Simulation summary

Formula & Symmetry & Case & Method & Remark & Result \\
\hline
titanium vanadium silicide (TiVSi4) & Amm2, no. 38 & (010) in-plane biaxial strain of +2.4%, no out-of-plane cell relaxation & DFT-PBEsol & - & mean nearest-neighbour (NN) spacing 2.501 angstrom; shortest Si–neighbor distance in the first coordination shell 2.415 angstrom; largest Si–ligand distance in the first coordination shell 3.200 angstrom \\
2H-GaAs & - & in the AlAs lattice & DFT-PBEsol & - & mean nearest-neighbour (NN) spacing 2.458 angstrom; average distance from the Ga site to its 4 nearest neighbors 2.460 angstrom \\
Cu4ClI3 & Cm, no. 8 & +1.8% shear, axes [001] and [010] & DFT-PBEsol & - & mean nearest-neighbour (NN) spacing 2.444 angstrom; shortest Cl–neighbor distance in the first coordination shell 2.329 angstrom; largest Cl–ligand distance in the first coordination shell 2.418 angstrom \\
intermetallic Li7Mg & P-6m2, no. 187 & (0001) in-plane biaxial strain of +2.4%, no out-of-plane cell relaxation & DFT-PBEsol & doubtful: the k-mesh, or the interpolation on it, may be too coarse & mean nearest-neighbour (NN) spacing 3.089 angstrom; shortest Li–neighbor distance in the first coordination shell 3.087 angstrom; largest Li–ligand distance in the first coordination shell 3.131 angstrom \\
Ti2CN & R-3m, no. 166 & +4.5% shear, axes [0001] and [11-20] & DFT (r2SCAN) & - & mean nearest-neighbour (NN) spacing 2.098 angstrom; shortest C–neighbor distance in the first coordination shell 2.105 angstrom; largest C–ligand distance in the first coordination shell 2.158 angstrom \\
lanthanum niobium sulfide (LaNbS4) & I-4m2, no. 119 & in the ErNbS4 lattice & DFT-PBEsol & - & mean nearest-neighbour (NN) spacing 2.424 angstrom; average distance from the La site to its 6 nearest neighbors 2.642 angstrom \\
Ca5Cl2Br8 & P4/n & on the lattice of Sr5Cl2Br8 & DFT-PBEsol & - & mean nearest-neighbour (NN) spacing 2.960 angstrom; average distance from the Ca site to its 8 nearest neighbors 3.115 angstrom \\
B1 InN & - & in the ScN lattice & DFT-PBEsol & - & mean nearest-neighbour (NN) spacing 2.236 angstrom; average distance from the In site to its 6 nearest neighbors 2.236 angstrom \\
yttrium silicide (YSi2) & P6/mmm, no. 191 & in the YGa2 lattice & DFT-PBEsol & - & mean nearest-neighbour (NN) spacing 2.648 angstrom \\
orthorhombic La2Ti2O7 & Cmc21, no. 36 & +4.5% shear, axes [001] and [100] & DFT-PBE & - & mean nearest-neighbour (NN) spacing 1.973 angstrom; shortest O–neighbor distance in the first coordination shell 1.776 angstrom; largest O–ligand distance in the first coordination shell 2.041 angstrom \\
lead hafnium oxide (PbHfO3) & Pm-3m, no. 221 & in the PbTiO3 lattice & DFT-PBE & - & mean nearest-neighbour (NN) spacing 2.149 angstrom; average distance from the Hf site to its 6 nearest neighbors 1.984 angstrom \\
Lu2ZnS4 & Fd-3m & on the lattice of Lu2CdS4 & DFT-PBEsol & - & mean nearest-neighbour (NN) spacing 2.518 angstrom; average distance from the Zn site to its 4 nearest neighbors 2.446 angstrom \\
barium zirconium titanium oxide (Ba2ZrTiO6) & P4/mmm, no. 123 & (001) in-plane biaxial strain of +3%, no out-of-plane cell relaxation & DFT-PBEsol & - & mean nearest-neighbour (NN) spacing 2.213 angstrom; shortest Ti–neighbor distance in the first coordination shell 1.938 angstrom; largest Ti–ligand distance in the first coordination shell 2.114 angstrom \\
barium strontium copper oxide (BaSrCuO3) & Imm2, no. 44 & (001) in-plane biaxial strain of +2%, no out-of-plane cell relaxation & DFT-PBE & - & mean nearest-neighbour (NN) spacing 2.194 angstrom; shortest O–neighbor distance in the first coordination shell 1.926 angstrom; largest O–ligand distance in the first coordination shell 2.091 angstrom \\
gold chloride (Au2Cl3) & R-3c, no. 167 & in the Li2Cl3 lattice & DFT (LDA) & - & mean nearest-neighbour (NN) spacing 2.370 angstrom; average distance from the Au site to its 6 nearest neighbors 2.471 angstrom \\
MnLa2Se2Te2 & - & atomically thin sheet & DFT-PBE & - & mean nearest-neighbour (NN) spacing 2.935 angstrom; z_max − z_min of the atomic positions 10.10 angstrom; lattice constant a 4.460 angstrom; average distance from the La site to its 3 nearest neighbors 2.889 angstrom \\